Computed values

Task: estimate the r2SCANh result for trigonal Mo₆Mg₂GdLiO₁₆ (P3m1, #156).
Answer: theoretical bandgap 1.73 eV